According to r2SCAN meta-GGA, the (100) facet of orthorhombic Rh5Re2Nb (Pmmn) has a WF of 5.05 eV.
According to r2SCAN meta-GGA, orthorhombic Mn2MoB4 (Immm) has a max. atomic moment of 2.21 μB, a saturation magnetization of 0.83 T, a magnitude of the spin polarisation P at the Fermi energy of 23 % and an energy of the lowest non-ferromagnetic order relative to the ferromagnetic state of 13 meV per magnetic atom.
At the r2SCAN+U level, monoclinic CrP2O7 (P2_1/c) shows a magnetization M of 0.20 Bohr magnetons per atom.
According to r2SCAN+rVV10, Mg2P2O6·10H2O (P-1) has a volume of 8.8 Å3/atom.
According to r2SCAN meta-GGA, orthorhombic CrSi3 (Fddd) has a formation enthalpy of -0.10 eV/atom.
According to r2SCAN meta-GGA, monoclinic W3Sc2N6 (Cm) has a mass density of 9.92 g cm⁻³ and a cohesion energy of 6.66 eV/atom.
At the r2SCAN meta-GGA level, the (010) facet of orthorhombic AlPO4 (Pnma) shows an E_surf of 0.43 J m-2.
At the r2SCANh level, CaHfS3 (Pnma) shows a calculated direct band gap of 2.38 eV, a calculated SOC-corrected band gap of 2.33 eV, a mass density of 4.79 g cm⁻³ and an energy above the convex hull of competing phases of 34 meV per atom.
According to diffusion Monte Carlo on cohesion (with LDA's fixed nodes, against r2SCAN), tetragonal MgC2 (P4_2/mnm) has a DMC correction to E_coh of -0.04 eV/atom.
According to r2SCAN+rVV10, orthorhombic NiBi6Ca5O12Cl6 (Amm2) has a shear modulus G of 17 GPa and an E of 47 GPa.
According to r2SCAN meta-GGA, CoPdGe (P4/nmm) has a formation enthalpy of -0.22 eV/atom.
At the r2SCAN meta-GGA level, monoclinic RhMo4B4 (C2/m) shows a formation enthalpy of -0.47 eV/atom.
According to r2SCAN+U, Li2MnGeO4 (Pmn21) has a net moment per magnetic atom from an unconstrained noncollinear calculation of 0.00 μB.
At the r2SCAN+rVV10 level, triclinic IrN2O7 (P1) (remark: the magnetic order is undecided) shows a max. atomic moment of 0.58 μB, a saturation magnetization of 0.01 T, a magnitude of the spin polarisation P at the Fermi energy of 6 % and an energy of the lowest non-ferromagnetic order relative to the ferromagnetic state of -3 meV per magnetic atom.
According to r2SCAN+rVV10, orthorhombic GaBi2AgO5 (Pcca) has a mass density of 8.35 g cm⁻³, an energy above the convex hull of competing phases of 152 meV per atom and a cohesion energy of 4.09 eV/atom.
According to HSE06 hybrid DFT, triclinic Al4In3NaSe8 (P1) has a calculated SOC-corrected band gap of 1.10 eV.